First-principles data

1. bare TiC(100) vs. amorphous SiO₂ (4.1 OH nm⁻²), initial uptake of bis(cyclopentadienyl)ruthenium with no inhibitor, precursor pressure of 10 Pa: transition-state theory on optB88-vdW//r2SCAN+rVV10 (no better than guessing on published processes) (remark: r2SCAN+rVV10 missed its lab check on sticking probabilities; first steps on ideal surfaces, not a film's selectivity; one patch of a glass that a learned potential made; the slab has a lower form; this approach missed its lab check on selectivity) log10(rate on TiC(100) / rate on SiO₂) at 150 °C 7.7, log10(rate on TiC(100) / rate on SiO₂) at 250 °C 5.4